Calculated properties

With transition-state theory on ωB97M-V//r2SCAN+rVV10, we obtain for methoxo(methyl)bis(methylcyclopentadienyl)hafnium adsorbed on a full inhibitor layer of ethanol (bound by EtOH + OH* → C2H5O* + H2O; 5.9 per nm²) on a-HfO2 slab with 6.7 surface OH per nm² (10 Pa gas pressure, 1.19 nm² cell) (remark: not checked against measurements; one patch of a glass that a learned potential made; with estimated vibrations) a log10 θeq of the intact molecule at 250 °C, neglecting reactions of -6.0.

With transition-state theory on r2SCAN+rVV10, we obtain for H2O adsorbed on a full inhibitor layer of CF3COOH (bound by CF3COOH → C2O2F3* + ½ H2; 6.1 per nm²) on bare Cu(111) surface (10 Pa gas pressure, 1.48 nm² cell) (remark: this method missed its lab check on layers' densities and losses; includes a rearrangement of the surface) a log10 θeq of the intact molecule at 250 °C, neglecting reactions of -3.9.

With transition-state theory on optB88-vdW//r2SCAN+rVV10, we obtain for H2 adsorbed on amorphous SiO2 with 4.1 OH per nm², carrying the product of O-H* + WCl5 → O-WCl4* + HCl (1.45 nm² cell, gas at 10 Pa) (remark: not checked against measurements; one patch of a glass that a learned potential made; the precursor's own reaction is doubtful; the slab has a lower form) a log10 θeq of the intact molecule at 250 °C, neglecting reactions of -7.3.

With transition-state theory on rev-vdW-DF2//r2SCAN+rVV10, we obtain for bis(ethylcyclopentadienyl)ruthenium adsorbed on a full inhibitor layer of butanoic acid (bound by nPrCOOH → C4H7O2* + ½ H2; 5.6 per nm²), less one molecule per cell, on bare TiN(100) (1.78 nm² cell, gas at 10 Pa) (remark: not checked against measurements; with estimated vibrations) a log10 θeq of the intact molecule at 250 °C, neglecting reactions of -9.1.

Calculations on pentakis(dimethylamido)tantalum adsorbed on a full inhibitor layer of butanethiol (bound by BuSH → C4H9S* + ½ H2; 6.1 per nm²) on bare W(110) (1.48 nm² cell, gas at 10 Pa) with transition-state theory on rev-vdW-DF2//r2SCAN+rVV10 (remark: not checked against measurements; with estimated vibrations) yield a log10 θeq of the intact molecule at 250 °C, neglecting reactions of -12.1.

With transition-state theory on rev-vdW-DF2//r2SCAN+rVV10, we obtain for dichlorobis(cyclopentadienyl)hafnium adsorbed on bare Co(0001) (0.84 nm² cell, gas at 10 Pa) (remark: this method missed its lab check on desorption; crowded by its periodic images; the adsorbed molecule has a nearly broken bond) a log10 θeq of the intact molecule at 250 °C, neglecting reactions of 0.0.

With transition-state theory on r2SCAN+rVV10, we obtain for tetrakis(dimethylamido)hafnium adsorbed on a full inhibitor layer of p-toluidine (bound by toluidine → C7H8N* + ½ H2; 1.9 per nm²) on bare Ru(0001) surface (10 Pa gas pressure, 1.57 nm² cell) (remark: not checked against measurements; with estimated vibrations) a log10 θeq of the intact molecule at 250 °C, neglecting reactions of -7.7.

With transition-state theory on rev-vdW-DF2//r2SCAN+rVV10, we obtain for MoO2Br2 adsorbed on a full inhibitor layer of butanethiol (bound by BuSH → C4H9S* + ½ H2; 5.9 per nm²) on bare Mo(110) surface (10 Pa gas pressure, 1.54 nm² cell) (remark: not checked against measurements; it binds more strongly between the inhibitors; rates may be too high at low temperature; the adsorbed precursor is ionized, so this holds only at about one per cell; with estimated vibrations) a log10 θeq of the intact molecule at 400 °C, neglecting reactions of -8.9.

Calculations on HfCl4 adsorbed on a full inhibitor layer of octylphosphonic acid (bound by OctPO3H2 + NH2* → PC8H18O3* + NH3; 4.3 per nm²) on amorphous Si3N4 with 4.3×10¹⁴ cm⁻² NH2 and 4.3×10¹⁴ cm⁻² NH (10 Pa gas pressure, 1.16 nm² cell) with transition-state theory on ωB97M-V//r2SCAN+rVV10 (remark: not checked against measurements; one patch of a glass that a learned potential made; the slab has a lower form; with estimated vibrations) yield a log10 θeq of the intact molecule at 250 °C, neglecting reactions of -8.1.

With transition-state theory on HSE06-D3(BJ)//r2SCAN+rVV10, we obtain for MoCl5 adsorbed on a full inhibitor layer of 3-hexyne (bound by hexyne + H* → C6H11*; 2.7 per nm²) on amorphous WO3 surface bearing 4.1 OH groups per square nanometer, a model of the native oxide on W metal (10 Pa gas pressure, 1.46 nm² cell) (remark: not checked against measurements; one patch of a glass that a learned potential made; with estimated vibrations) a log10 θeq of the intact molecule at 400 °C, neglecting reactions of -7.1.

With transition-state theory on rev-vdW-DF2//r2SCAN+rVV10, we obtain for bis(acetylacetonato)dioxomolybdenum adsorbed on Si(100)-(2×1), with one H on each dimer atom (2.36 nm² cell, gas at 10 Pa) (remark: not checked against measurements) a log10 θeq of the intact molecule at 250 °C, neglecting reactions of -7.4.

With transition-state theory on rev-vdW-DF2//r2SCAN+rVV10, we obtain for tricarbonyl(2,3-dimethylbutadiene)ruthenium adsorbed on bare amorphous Al2O3 substrate (10 Pa gas pressure, 1.11 nm² cell) (remark: this method missed its lab check on desorption; one patch of a glass that a learned potential made) a log10 θeq of the intact molecule at 250 °C, neglecting reactions of -6.1.

With transition-state theory on HSE06-D3(BJ)//r2SCAN+rVV10, we obtain for H2 adsorbed on MoO2Br2-reacted amorphous MoO3 (4.1 OH/nm², molybdenum native-oxide model), i.e. after O-H* + MoO2Br2 → O-MoO2Br* + HBr (10 Pa gas pressure, 1.46 nm² cell) (remark: not checked against measurements; one patch of a glass that a learned potential made; the precursor's own reaction is doubtful) a log10 θeq of the intact molecule at 250 °C, neglecting reactions of -6.9.